DFT results

Compound & Symmetry & System & Method & Result & lab value \\
\hline
NbNi & P4/mmm, tetragonal & - & SCAN & density of electronic states g(E) within roughly 0.4 eV on either side of the Fermi level 0.863 states/eV per atom & - \\
Si2Ge2N4SO & Cm & 1 + 1 superlattice & G0W0+BSE & n(589 nm) with excitonic effects 2.024 & - \\
VWIr$_{4}$ & P2/c, monoclinic & 2 + 2 superlattice & r2SCAN+D3(BJ) & atomic volume 14.1 Å^3/atom & - \\
PbSnTeSe & Cm, monoclinic & - & r2SCAN+rVV10 & enthalpy of formation -0.43 eV atom⁻¹ & - \\
BaSrZn$_{2}$Si$_{2}$ & P4mm, tetragonal & - & PET-OMAD-S (machine-learned potential) & atomic volume 23.5 Å^3/atom & - \\
Sc2GaS & P63/mmc & - & SevenNet-l3i5 (machine-learned potential) & atomic volume 19.6 Å^3/atom & - \\
PdB & Pnma, orthorhombic & - & GGA-PBEsol & mass per unit volume 9.563 g cm⁻³; mean nearest-neighbor separation 2.025 Å; lattice constant a 6.165 Å; unit cell dimension b 3.095 Å; lattice parameter c 4.267 Å; mean nearest-neighbour (NN) distance of palladium for a coordination number of 7 2.357 Å & - \\
CsGdSeS & P2/m, monoclinic & 1 + 1 superlattice & HSE & largest single-site spin moment (m$_{max}$) 7.022 μB & - \\
ordered Hf$_{1.5}$Ti$_{1.5}$Al & Pmm2, orthorhombic & 1 + 1 superlattice & MACE-MPA-0 (machine-learned potential) & G$_{VRH}$ 52.47 GPa; Hill Young's modulus E$_{H}$ 137.3 GPa; highest phonon frequency at q = 0 for the cell used in the calculation 250.7 cm⁻¹; Poisson's ratio (Voigt–Reuss–Hill average) 0.308; longitudinal sound speed in the polycrystalline material 4.806 km/s; polycrystalline transverse sound velocity 2.530 km/s & - \\
Ta4MoWFe2 & P4/mmm & 1 + 1 superlattice & TM & density of electronic states g(E) within roughly 0.4 eV on either side of the Fermi level 0.690 states/eV per atom; spin polarisation of the electronic states near the Fermi level 22.17 %; largest single-site spin moment (m$_{max}$) 1.031 μB & - \\
orthorhombic Al2 Ga1 In1 Sb4 & P222 & - & r²SCAN & lattice constant a 3.186 Å; unit cell dimension b 7.808 Å; lattice parameter c 7.892 Å; mass per unit volume 6.137 g cm⁻³; mean nearest-neighbor separation 2.833 Å; mean nearest-neighbour (NN) distance of antimony for a coordination number of 6 2.988 Å & - \\
tetragonal SiS2 & I-42d & - & WC & enthalpy of formation -0.65 eV atom⁻¹ & SiS2 (Ibam): formation enthalpy -250.6 kJ/mol (298 K) \\